A neutral Te vacancy in Sc4Bi3Te (space group Cmmm) (Te-rich) was studied in r2SCAN+rVV10, where its formation enthalpy equals 4.21 eV.

Within DFT-r2SCAN, a dilute Ga solute in YCo2Si3 (space group P-3m1) is found to have a Ga solution energy E_sol of 0.15 eV, a Ga solution enthalpy at saturation of 0.41 eV, a change in supercell volume due to one Ga atom of 3.1 Å³ and a ΔH_sol(saturation) − ΔH_sol(elemental reference) of 0.26 eV.

Within PBE0, orthorhombic Zr₁₂Sn₂TcSiO₃₂ (space group Fmm2, orthorhombic) is found to have an E_form of -3.14 eV atom⁻¹.

Within DFT-r2SCAN, tetragonal NaBeN (space group I4₁/acd, tetragonal) is found to have a shear modulus G of 47 GPa and a Young's modulus (Y) of 118 GPa.